{"compound": "InGaO3 II", "system": "substitutional Be impurity at the Ga site, 1 in 6", "method": "PBEsol", "cell parameter a [angstrom]": 3.288, "cell length c [angstrom]": 12.16, "average distance from the impurity site to the 5 nearest atoms [angstrom]": 1.859, "change in average atomic volume [%]": -1.654}
{"compound": "Y5AgZn2", "space_group": "No. 69", "method": "r2SCAN", "cell parameter a [angstrom]": 10.43, "b-axis lattice constant [angstrom]": 10.43, "cell length c [angstrom]": 15.30}